r2SCAN meta-GGA gives orthorhombic SrPbO3 (space group Imma) (on the lattice of SrPtO3) a mean distance to the nearest neighbour of 2.115 Å and a mean distance from the Pb site to its 6 nearest neighbours of 2.062 Å. HSE06 hybrid DFT predicts that cubic Cs2LiInCl6 (space group Fm-3m) has a calculated band gap of 4.3 eV. HSE06 hybrid DFT gives rhombohedral Ca4HgSn2 (space group R-3m) (remark: doubtful: so small a gap may close between the k-points) a calculated band gap of 0.0 eV. DFT-LDA gives rhombohedral GaScO3 (space group R3m) (on the lattice of GaAlO3) a calculated band gap of 2.9 eV.